According to SOGGA, ZnGeN₂(110) surface (I4̄2d, #122) (d_slab = 8.0 Å) has an ionization potential of 5.66 eV. At the HSE level, the (11-20) surface of CsZnInCl6 (P312) (12.9 Å film) shows an ionization potential of 8.28 eV. According to r²SCAN, a (010)-oriented surface of strontium gold tin sulfide (SrAu₂SnS₄) (I222, #23) (d_slab = 11.4 Å) has an ionization potential of 5.65 eV. According to r²SCAN+SOC, a sheet of GeTe (R-3m) (1 layer) has an ionization potential of 4.41 eV. According to r²SCAN+rVV10, a 2D slab of Mo₃S₃SeTe₂ (Cm, #8) (1L) (remark: doubtful) has an ionization potential of 5.08 eV. At the HSE06+D3 level, a 2D slab of AlPS₄ (C2/m, #12) (2-layer stack) shows an ionization potential of 6.84 eV. According to GGA-PBEsol, a (101̄0)-oriented surface of strontium cadmium oxide (Sr₂CdO₃) (P3̄m1, #164) (d_slab = 9.2 Å) has an ionization potential of 4.09 eV. At the GGA-PBEsol level, half-Heusler LiZnAs(110) surface (d_slab = 8.3 Å) shows an ionization potential of 3.98 eV. At the HSE level, Cd₃S₂Se(010) surface (Fdd2, #43) (d_slab = 6.3 Å) shows an ionization potential of 6.39 eV. According to GAM, the (010) surface of K3Na2I5 (Immm) (10.3 Å film) has an ionization potential of 5.57 eV. According to GGA-PBEsol, the (010) surface of KCNS (Pbcm) (9.9 Å film) has an ionization potential of 5.98 eV. According to BEEF-vdW, the (001) surface of SrTeO4 (P2/c) (10.6 Å film) has an ionization potential of 6.51 eV. At the MS1 level, the (010) surface of BaCaSn (Pnma) (10.5 Å film) shows an ionization potential of 2.86 eV. At the GGA-PBEsol level, CuGa₂AsSe₂(010) surface (Cmc2₁, #36) (d_slab = 10.3 Å) shows an ionization potential of 4.92 eV. At the optPBE-vdW level, Ba₂InO₃F(100) surface (P4/nmm, #129) (d_slab = 10.4 Å) shows an ionization potential of 4.31 eV. According to HSEsol, a (010)-oriented surface of lead tin sulfide (Pb₃SnS₄) (P2₁/m, #11) (d_slab = 6.2 Å) has an ionization potential of 4.84 eV. At the HSE level, the (010) surface of Na2AgCl3 (Immm) (11.1 Å film) shows an ionization potential of 6.64 eV. At the HSE level, a (010)-oriented surface of rubidium calcium zinc selenide (Rb₂CaZn₂Se₄) (C2/m, #12) (d_slab = 8.2 Å) shows an ionization potential of 4.69 eV. According to r²SCAN+SOC, the (100) surface of Ta2MoSi2 (P4/mbm) (6.5 Å film) has an ionization potential of 4.53 eV. According to r²SCAN+SOC, a (100)-oriented surface of cesium magnesium bromide (Cs₂MgBr₄) (I4/mmm, #139) (d_slab = 5.4 Å) has an ionization potential of 5.81 eV. At the HSE12s level, a (112̄0)-oriented surface of potassium lanthanum sulfide (KLaS₂) (R3̄m, #166) (d_slab = 8.5 Å) shows an ionization potential of 5.10 eV. According to r²SCAN+D3(BJ), a 2D slab of tungsten molybdenum vanadium selenide (WMoVSe₆) (Cm, #8) (1L) has an ionization potential of 5.51 eV. According to r²SCAN+SOC, Th₂N₂S(112̄0) surface (P3̄m1, #164) (d_slab = 15.9 Å) has an ionization potential of 3.67 eV. According to rVV10, a 2D slab of zinc telluride (ZnTe) (R3̄m, #166) (1L) has an ionization potential of 5.19 eV. As measured, ZnTe (cubic) has an ionisation energy of 5.76 eV (298 K, photoelectric threshold).